{"formula": "vitreous Al2O3", "case": "reaction Al-O + H2S → Al-SH + H-O of one molecule with one Al-O bond, in the pre-reaction complex at one representative 1.75 Å Al–O bond, attacked Al coordinated by 4 O, leaving O by 3 Al at 123° and 132° to that bond", "xc": "r2SCAN+rVV10", "remark": "a learned potential made the glass; other bonds change too", "Bader atomic charge Q of the attacked aluminum centre [e]": 2.48, "net Bader charge on the departing O [e]": -1.67, "Bader charge on the S atom of the molecule [e]": -0.18, "q_Bader(transferred H) [e]": 0.12}